bare (111) face of copper, reaction RuO4 → RuO3* + O* at a full inhibitor layer of diethyl sulfide (bound by Et2S → C4H9S* + ½ H2; 2.7 per nm²), less one molecule per cell,, A = 1.48 nm², P = 10 Pa | transition-state theory on rev-vdW-DF2//r2SCAN+rVV10 (remark: not checked against measurements; its electronic state is in doubt; the product can fall back, so it assumes a further step that takes 1 s; with estimated vibrations) | lg(r_net / s⁻¹) per site, competing pathways excluded, T = 150 °C -6.2 | lg(r_net / s⁻¹) per site, competing pathways excluded, T = 250 °C -4.8 | lg(r_net / s⁻¹) per site, competing pathways excluded, T = 350 °C -3.9
amorphous SiO₂ surface bearing 4.1 OH groups per nm², reaction O-H* + HfCp(NMe2)3 → O-Hf(C5H5)(NMe2)2* + HNMe2 (HfCp(NMe2)3 = (cyclopentadienyl)tris(dimethylamido)hafnium) at a full inhibitor layer of (dimethylamino)trimethylsilane (bound by SiMe3(NMe2) + H* → SiC3H9* + C2H7N; 2.8 per nm²), less one molecule per cell,, A = 1.45 nm², P = 10 Pa | transition-state theory on ωB97M-V//r2SCAN+rVV10 (remark: not checked against measurements; one patch of a glass that a learned potential made; the slab has a lower form; with estimated vibrations) | lg(r_net / s⁻¹) per site, competing pathways excluded, T = 150 °C 3.4 | lg(r_net / s⁻¹) per site, competing pathways excluded, T = 250 °C 2.0 | lg(r_net / s⁻¹) per site, competing pathways excluded, T = 350 °C 1.1
bare (110) face of tungsten, reaction [C5H14NSi]* + MoCp2H2 → H* + [C5H14NSi]MoH(C5H5)2* (MoCp2H2 = bis(cyclopentadienyl)dihydridomolybdenum) at a full inhibitor layer of (dimethylamino)trimethylsilane (bound by SiMe3(NMe2) → SiC5H14N* + ½ H2; 2.0 per nm²), A = 1.48 nm², P = 10 Pa | transition-state theory on rev-vdW-DF2//r2SCAN+rVV10 (remark: not checked against measurements; a structure isn't fully relaxed; from a constrained structure, not a true saddle; the final products' energy is unknown; with estimated vibrations) | lg(r_net / s⁻¹) per site, competing pathways excluded, T = 150 °C -44.4 | lg(r_net / s⁻¹) per site, competing pathways excluded, T = 250 °C -36.1 | lg(r_net / s⁻¹) per site, competing pathways excluded, T = 350 °C -30.5
bare (0001) face of ruthenium, reaction tBuCOOH → O2CtBu* + H* (by O-H scission; tBuCOOH = pivalic acid), A = 1.01 nm², P = 10 Pa | transition-state theory on optB88-vdW//r2SCAN+rVV10 (remark: r2SCAN+rVV10 missed its lab check on sticking probabilities; assumes that the H is carried off) | lg(r_net / s⁻¹) per site, competing pathways excluded, T = 150 °C 4.4 | lg(r_net / s⁻¹) per site, competing pathways excluded, T = 250 °C 4.4 | lg(r_net / s⁻¹) per site, competing pathways excluded, T = 350 °C 4.3 | lg(r_net / s⁻¹) per site, competing pathways excluded, T = 450 °C 4.2
Cu2O(100) with 5.6 bridging OH per nm² (a model of copper's native oxide), reaction HfCpCl3 → Hf(C5H5)Cl2* + Cl* (with one of the surface's OH pulled off it and onto the Hf, so that the unit has no bond to the surface; HfCpCl3 = trichloro(cyclopentadienyl)hafnium), 1.43 nm² cell, gas at 10 Pa | transition-state theory on rev-vdW-DF2//r2SCAN+rVV10 (remark: this method missed its lab check on sticking probabilities; a product has no bond to the surface, and might desorb; an approximate top, which may be no true saddle; includes a rearrangement of the surface; the product can fall back, so it assumes a further step that takes 1 s; with estimated vibrations) | lg(r_net / s⁻¹) per site, competing pathways excluded, T = 150 °C -0.2 | lg(r_net / s⁻¹) per site, competing pathways excluded, T = 250 °C -2.8 | lg(r_net / s⁻¹) per site, competing pathways excluded, T = 350 °C -4.5 | lg(r_net / s⁻¹) per site, competing pathways excluded, T = 450 °C -5.7
bare (110) face of molybdenum, reaction Hf(OtBu)4 → C16H35HfO4* + H* (by C-H scission; Hf(OtBu)4 = tetrakis(tert-butoxo)hafnium), A = 1.54 nm², P = 10 Pa | transition-state theory on r2SCAN+rVV10 (remark: this method missed its lab check on sticking probabilities; with estimated vibrations) | lg(r_net / s⁻¹) per site, competing pathways excluded, T = 150 °C 3.6 | lg(r_net / s⁻¹) per site, competing pathways excluded, T = 250 °C 4.0 | lg(r_net / s⁻¹) per site, competing pathways excluded, T = 350 °C 4.0 | lg(r_net / s⁻¹) per site, competing pathways excluded, T = 450 °C 4.0
amorphous Si3N4 with 4.3 NH2 and 4.3 NH per nm², reaction Mo(CO)6 → MoC6O6(NH2)* (in which the surface's Si-N bond parts, with what it took from the surface in brackets) at a full inhibitor layer of trichloro(propyl)silane (bound by Si(nPr)Cl3 + H* → SiC3H7Cl2* + HCl; 2.6 per nm²), 1.16 nm² cell, gas at 10 Pa | transition-state theory on rev-vdW-DF2//r2SCAN+rVV10 (remark: not checked against measurements; a higher saddle may lie on the way; an unconfirmed saddle; its edge-sharing tetrahedra may be unusually reactive; one patch of a glass that a learned potential made; the product can fall back, so it assumes a further step that takes 1 s; the slab has a lower form; with estimated vibrations) | lg(r_net / s⁻¹) per site, competing pathways excluded, T = 150 °C -33.8 | lg(r_net / s⁻¹) per site, competing pathways excluded, T = 250 °C -28.4 | lg(r_net / s⁻¹) per site, competing pathways excluded, T = 350 °C -26.0
pristine TiN(100), reaction Ru(EtCp)(dmpd) → Ru(EtCp)* + dmpd* (Ru(EtCp)(dmpd) = (2,4-dimethylpentadienyl)(ethylcyclopentadienyl)ruthenium) at a full inhibitor layer of pyridine (bound by pyridine → C5H4N* + ½ H2; 4.5 per nm²), less one molecule per cell,, A = 1.78 nm², P = 10 Pa | transition-state theory on r2SCAN+rVV10 (remark: not checked against measurements; a structure isn't fully relaxed; from a constrained structure, not a true saddle; its electronic state is in doubt; the final products' energy is unknown; with estimated vibrations) | lg(r_net / s⁻¹) per site, competing pathways excluded, T = 150 °C -79.7 | lg(r_net / s⁻¹) per site, competing pathways excluded, T = 250 °C -64.7 | lg(r_net / s⁻¹) per site, competing pathways excluded, T = 350 °C -54.6